ZnCdSe2 (P-4m2), light: lamp, lifetime: 1, gap: HSE06, bands: semilocal, shift: 0.07
functional: AMSET (on r2SCAN's bands)
remark: with an input set by hand
electron mobility in the cell: 466.5 cm²/(V s)
hole mobility μp in the solar cell: 33.0 cm²/(V s)

TiV2S7 (P21/m)
functional: r2SCAN+rVV10
theoretical density: 3.38 g/cm³
energy above the lowest-energy combination of other phases: 25 meV per atom
crystal binding energy relative to isolated atoms: 4.71 eV atom⁻¹
electronic density of states at the Fermi level N(EF): 0.19 per eV per atom

InAlSnO4 (Pc)
functional: r2SCAN+rVV10
cell volume per atom: 12.8 Å^3/atom

RuTiO4 (P2/c)
functional: r²SCAN
E_form: -2.10 eV atom⁻¹

AlGe5Bi2 (Pm)
functional: r2SCAN+rVV10
cell volume per atom: 25.5 Å^3/atom

NiAs2S4 (P21/c)
functional: r2SCAN+rVV10
E_form: -0.12 eV atom⁻¹

SrSnC (Cmmm)
functional: r²SCAN
theoretical density: 4.98 g/cm³
energy above the lowest-energy combination of other phases: 575 meV per atom
crystal binding energy relative to isolated atoms: 4.18 eV atom⁻¹
electronic density of states at the Fermi level N(EF): 0.14 per eV per atom

Y2BaS4 (P-4m2)
functional: r2SCAN+rVV10
G: 42 GPa
tensile modulus: 107 GPa